Calculated properties

According to HSE06, Ca2Nb3O8 (space group C2/m) has a theoretical VBM–CBM gap of 1.10 eV. According to HSE06, GaAl2P3 (space group Cc) has a theoretical VBM–CBM gap of 2.29 eV. At the HSE06 level, PdPtRh2 (space group P4mm) shows a theoretical VBM–CBM gap of 0.00 eV. At the HSE06 level, K3Pu2S6Tl (space group C2/m) shows a theoretical VBM–CBM gap of 0.80 eV. According to r²SCAN+U+rVV10, Br2Cl2W (space group C2/m) has a theoretical VBM–CBM gap of 1.18 eV. At the HSE06 level, La4SSnTe2 (space group Imma) shows a theoretical VBM–CBM gap of 0.00 eV. According to HSE06, AgF4Li2 (space group C2/c) has a theoretical VBM–CBM gap of 3.11 eV. According to HSE06, CrF4In (space group C2/m) has a theoretical VBM–CBM gap of 2.06 eV. At the r2SCAN level, Fe6Ge4Li (space group R-3m) shows a theoretical VBM–CBM gap of 0.00 eV. At the r²SCAN+rVV10 level, Rb2In2As2O (space group C2/m) shows a theoretical VBM–CBM gap of 1.28 eV. According to HSE06, Ca3Fe2Mo2O12 (space group P1) has a theoretical VBM–CBM gap of 2.98 eV. According to HSE06, MgMn2(PO4)2 (space group P1) has a theoretical VBM–CBM gap of 4.94 eV.